{"formula": "Q³ α-cristobalite SiO2(101) surface (4.9 SiOH nm⁻²)", "case": "band of the bend of OH bonded to Ta (mixed with the antisymmetric Ta-O stretch of OH bonded to Ta; the 3rd highest in wavenumber of 3 such; one mode per cell) at the reacting site before the step Ta-O-H* + HfCl4 → Ta-O-HfCl3* + HCl (earlier: TaCl5 binds at O-H and loses Cl as HCl, then H2O replaces the grafted group's Cl with OH, releasing HCl (four times)), simulation cell of 1.6 nm²", "xc": "r2SCAN+rVV10", "remark": "not checked against measurements", "infrared intensity (per cell, field normal to the surface) [km/mol]": 3.6}
{"formula": "MgBr2 on SnSe2 (antiparallel heterobilayer, AbC AcB stacking)", "case": "anion positions in capital letters, lowest plane first, strained to remove the lattice mismatch", "xc": "r2SCAN+rVV10", "remark": "not checked against measurements", "valence band maximum relative to the vacuum above (at 0.25 of the way from Γ to M) [eV]": -6.231, "share of the valence band maximum on layer 1 from the bottom [%]": 100, "share of the valence band maximum on layer 2 from the bottom [%]": 0.00, "conduction band minimum relative to the vacuum above (at M) [eV]": -5.115, "share of the conduction band minimum on layer 1 from the bottom [%]": 99, "share of the conduction band minimum on layer 2 from the bottom [%]": 1}
{"formula": "AlN (aluminum nitride)", "sg": "P63mc, #186", "case": "Co substituting for Al at an a-type threading edge dislocation (TED), Burgers vector 1/3⟨11-20⟩, line along [0001], glide plane (1-100), core structure: 4 ring, one defect per 10.0 Å of line", "xc": "r2SCAN meta-GGA", "distance from Co to its nearest atom (in the bulk, charge -1) [Å]": 2.01, "Löwdin charge of Co (in the bulk, charge -1) [e]": 1.23, "Hirshfeld moment of Co (in the bulk, charge -1) [μB]": 2.48}
{"formula": "bixbyite In2O3", "sg": "Ia-3", "case": "Mg on In's site next to a vacancy of In, on the In site with 6 O neighbours at a mean 2.18 Å and the In site with 6 O neighbours at a mean 2.19 Å, net spin 4 μB at charge +2 and 3 μB at charge +1", "xc": "HSE06 hybrid DFT", "remark": "the same atoms are lower as another defect; such values missed their lab check", "effective phonon energy (charge +2, along the +2/+1 configuration coordinate) [meV]": 26, "relaxation energy (charge +1, from the geometry of charge +2) [eV]": 1.06, "Huang Rhys factor (charge +1, from the geometry of charge +2)": 31, "effective phonon energy (charge +1, along the +2/+1 configuration coordinate) [meV]": 30, "emission width at 0 K (electron capture at charge +2) [eV]": 0.46}
{"formula": "Rh(C2H4)2(acetylacetonato) complex on Rh(211) pre-dosed with 5.6 CH3 per nm²", "case": "1.78 nm² cell, acac: acetylacetonate", "xc": "RPBE//rev-vdW-DF2", "remark": "the same calculation in rev-vdW-DF2 missed its lab check on clean surfaces", "adsorption energy (negative if bound) [eV]": 2.84}
{"formula": "Si (silicon)", "case": "As_Si-Si_i associate, spin magnetic moments of 0 and 1 μB in charge states +1 and 0, respectively", "xc": "HSE06 hybrid DFT", "remark": "it has rearranged away from the named sites", "mass-weighted displacement ΔQ between the charge states (+1/0) [amu^½ Å]": 6.94, "largest displacement of an atom between the charge states (+1/0) [Å]": 0.65}
{"formula": "Y,Ge-codoped polar orthorhombic (Pca2_1) HfO2 with Y on 12.5% and Ge on 6.25% of the cation sites and compensating vacancies on 3.12% of the O sites", "case": "no applied stress, random alloy modelled by one Hf26Y4Ge2O62 SQS, single-domain, axis convention: 1 the longest axis, 3 parallel to P on the fluorite-referenced branch", "xc": "r2SCAN+rVV10", "remark": "not checked against measurements; functionals disagree widely", "piezoelectric constant d33 [pm/V]": -2.2, "piezoelectric constant d33,f of a clamped film (along c) [pm/V]": -2.97}
{"formula": "tin at a Σ7 (321)[-111] symmetrical tilt grain boundary in face-centered cubic iridium", "case": "Ir-site substitution, solute areal density 3.62 nm⁻²", "xc": "r2SCAN + Landauer transport", "remark": "this method missed its lab check on pure metals' clean boundaries; may not be converged", "specific resistance added to the clean boundary's [fΩ m²]": 0.15, "specific resistance [fΩ m²]": 0.906, "mean electron reflection probability [%]": 64.5, "Landauer conductance per area [×10¹⁵ S/m²]": 0.7121}
{"formula": "Mo replacing Al at the coincidence heterointerface of Al3Sc(111) and the N-terminated (0001) face of WC-prototype TaN", "case": "most stable site, solute coverage 1 atom per 0.87 nm², 1:4 coincidence cell, 0° rotation, TaN strained -1.6% and -1.6%", "xc": "r2SCAN meta-GGA", "remark": "an idealized interface, with no sites tried inside the TaN; a lower, rearranged form isn't counted", "shortest Mo-Al distance from the solute [Å]": 2.77, "shortest Mo-Sc distance from the solute [Å]": 2.81, "Bader charge of the Mo solute [e]": -1.38, "Voronoi volume of the Mo solute [Å³]": 16.2}
{"formula": "wet-etch reaction in which aqueous H3PO4 cleaves the Si-O bond of Si(OH)3-OPO(OH)2 (a molecular model of phosphosilicate glass)", "case": "3 extra explicit H2O, [etchant] = 1 M, associative pathway", "xc": "LC-ωPBE-D3(BJ)/SMD//B3LYP-D4", "remark": "this method missed its lab check", "Gibbs energy of the product complex relative to the separated reactants (25 °C) [kJ/mol]": -17.2}
{"formula": "elementary step SiHCl3* → SiCl3* + H* on CoSi(100) (Co/Si termination, CO precoverage 3.4 nm⁻²)", "case": "A = 1.17 nm²", "xc": "RPBE//rev-vdW-DF2", "remark": "an earlier saddle may be higher", "energy of the transition state relative to the gas-phase reactant [eV]": 0.42}
{"formula": "near-interface O interstitial in SiO2/Si(111)", "case": "d = 0.5 Å into Si from interface 2, 2-fold Si coordination for q = 0, 2-fold for q = -2", "xc": "HSE06 hybrid DFT", "remark": "one site in one model", "net spin moment (charge state 0) [μB]": 0.00, "length of the O atom's shortest bond, to Si (charge state 0) [Å]": 1.608, "intrinsic atomic orbital (IAO) charge of the O atom (charge state 0) [e]": -0.90}
{"formula": "gaseous Mo(O)Et", "case": "name: ethyloxomolybdenum", "xc": "binary-encounter-Bethe (BEB) theory on G0W0 levels//ωB97X-D3(BJ)", "remark": "not checked against measurements", "electron-impact ionization rate coefficient (Maxwellian electrons, kT = 2 eV) [m³/s]": 7.7e-16, "electron-impact ionization rate coefficient (Maxwellian electrons, kT = 3 eV) [m³/s]": 4.6e-15, "electron-impact ionization rate coefficient (Maxwellian electrons, kT = 5 eV) [m³/s]": 2.4e-14, "electron-impact ionization rate coefficient (Maxwellian electrons, kT = 10 eV) [m³/s]": 1e-13}
{"formula": "rock salt AlN with Ca on 12.5% of the cation sites and compensating vacancies on 4.17% of the N sites", "case": "stress-free, one quasi-random Al42Ca6N46 cell", "xc": "DFT-LDA", "remark": "the same calculation in HSE06 missed its lab check", "computed band gap (counting any defect levels) [eV]": 1.51}
{"formula": "monoclinic hafnia", "case": "C_O-Lu_Hf associate, charge 0, spin 1/2, on the O site with 3 Hf at a mean 2.08 Å, about C1 symmetry, nucleus: O with 3 Hf at 2.05 to 2.09 Å, 2.76 Å from the atom with the most spin", "xc": "HSE06 hybrid DFT", "net p spin on the atom (in its PAW sphere) [electrons]": 0.021}
{"formula": "aqueous cleavage of the Zr-O bond of Zr(OSiH3)2(OH)-OSiH3 (a cluster model of a silicate of Zr) by water", "case": "hydrolysis in pure H₂O, 3 explicit waters in addition to the reactants", "xc": "r2SCAN-D4/SMD//B3LYP-D4", "remark": "this method missed its lab check; includes the metal's uptake of water; the metal may hold too few waters; forms with a further bridge, which can be much lower, were left out", "Gibbs energy of the reactant complex relative to the separated reactants (25 °C) [kJ/mol]": -28.4, "Gibbs energy of the transition state relative to the separated reactants (Zr-O breaks, 25 °C) [kJ/mol]": 20.1, "Gibbs energy of the product complex relative to the separated reactants (25 °C) [kJ/mol]": -13.7}